First-principles data

harmonic transition-state theory on optB88-vdW//rev-vdW-DF2 run on reaction MoCp2* + O* → Mo(cyclo[CCHCHCHCH])(Cp)* + OH* on Mo(111) (remark: the same calculation in rev-vdW-DF2 missed its lab check on barriers; an adsorbate's ring lies on the surface, and has nearly left its metal) finished: log₁₀(k_−1/s⁻¹), reverse step, per site with θ = 1 for each reacting adsorbate, T = 300 °C = 6.0